Simulation summary

r2SCAN predicts that K2ZrO3 (C2/m) has a theoretical band gap of 4.6 eV.
HSE06 predicts that TaReO6 (Cmme) has a theoretical band gap of 3.0 eV.
r2SCAN predicts that BaAl2ZrO6 (P-1) has a formation energy of -3.4 eV/atom.
r2SCAN predicts that the (100) surface of Sn$_{8}$TlLi$_{6}$Br$_{24}$ (P$\bar{1}$) (remark: perhaps lowered by a distortion) has a surface energy of 0.1 J/m2.
r²SCAN+rVV10 gives Zn$_{7}$Ru$_{8}$NiSb$_{8}$ (Fm$\bar{3}$m) a density of 9.12 g/cm³, an energy above competing phases of 38 meV/atom, a cohesive energy of 4.05 eV/atom and a states at Fermi level of 0.33 per eV per atom.
r2SCAN gives NaSr2LaBe8N8 (P422) a density of 3.77 g/cm³, an energy above competing phases of 11 meV/atom and a cohesive energy of 5.04 eV/atom.
r²SCAN+rVV10 gives the (0001) surface of SrI$_{2}$ (strontium iodide) (P$\bar{3}$m1) an ionization potential of 7.0 eV.
r2SCAN predicts that Sn$_{3}$TiCa$_{4}$O$_{12}$ (R$\bar{3}$) has a theoretical band gap of 3.9 eV.
r²SCAN+rVV10 gives the (001) surface of Ge$_{34}$Sb$_{5}$ (P$\bar{1}$) a work function of 4.7 eV.
r2SCAN predicts that the (30$\bar{1}$) surface of GaAg$_{2}$O$_{3}$ (C2/m) has a surface energy of 0.7 J/m2.
r²SCAN+U predicts that TcNi$_{4}$Mg$_{14}$LiO$_{20}$ (P2$_{1}$/m) has a shear modulus of 122 GPa and a Young's modulus of 296 GPa.
r²SCAN+U gives a (2 1 1)-oriented surface of orthorhombic KMnO4 (Pnma, no. 62) (treated as non-magnetic) a surface energy of 0.2 J/m2.